Computed values

NiSn3 (space group Cmce)
functional: r2SCAN
calculated band-gap energy: 0.00 eV

RbAu(SO4)2 (space group P-1, #2)
functional: HSE06
calculated band-gap energy: 3.65 eV